compound, space group, functional, energy of mixing from Nb2O3 and Ta2O3 in the R-3 structure [meV/atom]
ordered Ta1.25Nb0.75O3, P1, HSE06, -25.43